Simulation summary

formula, method, film–substrate separation [Å]
Ti (0001)/HfC (110) interface, r²SCAN+rVV10, 1.35
Sn (100)/ZnF2 (100) interface, r²SCAN+rVV10, 2.89
Ca (111)/TiO2-terminated SrTiO3 (001) interface, r²SCAN+rVV10, 1.60
Ta (110)/Sr-terminated SrVO3 (001) interface, r²SCAN+rVV10, 2.34
Cu (111)/BaSO4 (001) interface, r²SCAN+rVV10, 2.31
Zr(0001) on Ta2Si(101) (CuAl2 structure), r²SCAN+rVV10, 2.03
W(110) on TiSi2(001) (C54 structure), r²SCAN+rVV10, 2.10
Y (0001)/zinc blende-type SiC (110) interface, r²SCAN+rVV10, 1.97
Cu(111) on GeO2(101) (rutile structure), r²SCAN+rVV10, 1.24
Sb (0001)/BeAl2O4 (100) interface, r²SCAN+rVV10, 2.45
Y (0001)/LiTaO3 (11−20) interface, r²SCAN+rVV10, 1.16
Ni (001)/LiF (110) interface, r²SCAN+rVV10, 2.19